| compound | symmetry | system | method | remark | surface energy σ [J/m^2] |
|---|---|---|---|---|---|
| β-dimagnesium silicide(111) surface | - | 11.0 Å thick film | DFT (PBEsol) | - | 0.7 |
| Si$_{4}$C(11-20) surface | R3m | 7.0 Å thick film | DFT-LDA | doubtful: it includes the strain energy of another functional's geometry | 1.1 |
| CdSm(110) surface | Pm-3m | 5.5 Å thick film | SevenNet-l3i5 (machine-learned potential) | - | 0.5 |
| Ni$_{3}$CoB$_{2}$(110) surface | Fmm2 | 7.2 Å thick film | WC | doubtful: it includes the strain energy of another functional's geometry | 3.0 |
| CaF2-type cobalt disilicide(110) surface | - | 9.5 Å thick film | DFT (PBE) | - | 1.7 |
| SnSiO4 | P-421m | (100) surface, 6.8 Å film | rigid-ion Morse (force field) | - | 1.6 |
| ordered Ge$_{0.5}$Sn$_{0.5}$O$_{2}$(100) surface | Cmmm | 13.1 Å thick film | rigid-ion Morse (force field) | - | 2.1 |
| SrCeO$_{3}$ (strontium cerium oxide) | P3m1 | (11-20) face, 3.9 Å thick film | MACE-MPA-0+D3(BJ) (machine-learned potential) | - | 1.0 |
| Ti$_{2}$OS$_{2}$(11-20) surface | P-6m2 | 10.0 Å thick film | SevenNet-l3i5 (machine-learned potential) | - | 1.1 |
| Ru | Fm-3m | (111) surface, 13.0 Å film | MACE-MPA-0 (machine-learned potential) | - | 2.3 |
| Co$_{2}$Rh(11-20) surface | P-3m1 | 6.5 Å thick film | DFT (PBE) | - | 2.2 |
| Cd2SnO4 | Pbam | (010) surface, 14.9 Å film | DFT-LDA | - | 1.3 |